According to derived from perturbation theory for the dielectric response (r2SCAN), InSiS₃ [P3̄1m, no. 162] has a highest principal index of refraction of 2.65 and an average Born effective charge of In of 3.30 e.
At the derived from perturbation theory for the dielectric response (r2SCAN) level, ordered Bi₂Te₂.₅S₀.₅ [Cm, no. 8] shows a highest principal index of refraction of 5.03 and an average Born effective charge of Bi of 5.81 e.
At the derived from perturbation theory for the dielectric response (r2SCAN) level, BiMg₃Sb [P3m1, no. 156] shows a highest principal index of refraction of 3.74 and an average Born effective charge of Sb of -3.49 e.
At the r2SCAN+U, with HSE06's ε∞ level, Mo₂FeTlO₈ [Pnma, no. 62] shows a highest principal index of refraction of 2.02.
According to derived from perturbation theory for the dielectric response (r2SCAN), BiCuTe2 [Pnma] has a highest principal index of refraction of 4.75 and an average Born effective charge of Bi of 3.66 e.